Calculated properties

With r2SCAN+rVV10, we obtain for the etch step (*Ge)2(*GeH)GeBr + HCl(g) → (*Ge)2GeBrCl + *GeH2 (HCl breaking the Ge-Ge dimer bond) on Ge(100)-(2×1), with one H on each dimer atom (1.28 nm² cell) a ZPE correction to E_a (adsorbed state → TS) of -0.08 eV, a change in zero-point energy from the separated reactants to the transition state of -0.05 eV, a zero-point vibrational energy (ZPVE) correction to the pre-reaction adsorption energy of 0.03 eV and a zero-point vibrational energy (ZPVE) contribution to the reaction energy from isolated reactants to product of 0.04 eV. With optB88-vdW//rev-vdW-DF2, we obtain for the reaction CH3* → CH2* + H* on Co/Si-terminated CoSi(100) precovered with 6.8 CH3 per nm² (1.17 nm² cell) (remark: not checked against measurements; the layer rearranges into a higher form than its reference, and a lower one may exist) a reaction energy with each species adsorbed separately of 0.37 eV. Calculations on the band of the Si-O stretch of O bonded to Hf and Si (mixed with the Hf-O stretch of O bonded to Hf and Si; one mode per cell) at the reacting site before the step Hf-O-H* + Hf(NMe2)4 → Hf-O-Hf(NMe2)3* + HNMe2 (earlier: HfCl4 binds at O-H and loses Cl as HCl, then H2O replaces the grafted group's Cl with OH, releasing HCl (three times)) on hydroxylated α-cristobalite SiO₂(101) (single silanols, 4.9 OH/nm²) (slab model with a cell area of 1.6 nm²) with r2SCAN+rVV10 (remark: not checked against measurements) yield a surface-normal component of the infrared intensity per cell of 370 km/mol. Calculations on the reactant complex of the gas-phase reaction Mo(N(CH3)2)4 + cyclo[OSiH2OSiH2] → Mo(OSiH2OSiH2N(CH3)2)(N(CH3)2)3 (singlet; second reactant: a molecular model of a siloxane ring of two Si; surface modeled: silica) with PW6B95-D3(BJ)//ωB97X-D3(BJ) (ωB97X-V for some structures) (remark: not checked against measurements) yield a ΔH_298 with respect to the isolated reactants of -78.5 kJ/mol. With DFT (r2SCAN), we obtain for an O atom (bonded to 4 In; 3.99 Å from the defect) at an O vacancy holding two H (charge +2; as one H on metal and a hydroxyl; the missing O was bonded to 2 In and 1 Ga; nearest metals Ga at 1.7 Å, In at 2.3 Å, In at 2.9 Å, In at 3.3 Å and Zn at 3.4 Å) in a-InGaZnO (In:Ga:Zn = 3:1:1) (remark: such values missed their lab check; a learned potential made the glass; includes a lasting rearrangement of the glass) a C_Q (e²qQ/h) of ¹⁷O of 2.87 MHz and an electric field gradient asymmetry parameter of 0.67. Calculations on a defect pair of antisite Si on the Hf sublattice and an O vacancy defect in hafnon (HfSiO₄) (charge -1, spin 1/2, about C1 symmetry, nucleus: O with 2 Si at 1.67 to 1.76 Å and 1 Hf at 2.23 Å, 1.76 Å from the atom with the most spin) with PBEsol on HSE06 geometries yield an a_iso(¹⁷O) of -13.6 MHz, an anisotropic part b of the ¹⁷O hyperfine interaction (A∥ = a_iso + 2b) of -4.83 MHz, a nuclear quadrupole coupling constant of ¹⁷O of 4.09 MHz and a Voronoi spin population of the atom of 0.027 electrons. With r2SCAN+rVV10, we obtain for rutile-phase TiO₂ containing 1 Zn and 2 Ta in place of Ti atoms per 16 formula units (minimum-energy configuration among those examined, no residual stress, sp. gr. Cm) (remark: not checked against measurements; the rutile cell can't hold a distortion that may lower it) a fraction of O character at the top of the valence band of 0.98, a Ti weight at the conduction band minimum (CBM) of 0.89, an O weight at the conduction band minimum (CBM) of 0.05 and a Ta weight at the conduction band minimum (CBM) of 0.05. Calculations on Co on the Zn site in wurtzite ZnO (spin-polarized, total moment 4 μB at charge state +1 and 3 μB at charge state 0) with DFT (r2SCAN) (remark: from an extrapolated curve; such barriers missed their lab check, and real ones can be far lower) yield a Marcus electron-capture barrier, q = +1 of 0.00 eV, a hole capture barrier E_b (classical, CCD, initial charge state q = 0) of 0.00 eV and a Marcus hole-capture barrier, q = 0 of 0.00 eV.